hybrid DFT (HSE06) run on LaMoF6 (C2/m) finished: computed smallest valence-to-conduction band separation at the same k-point = 4.61 eV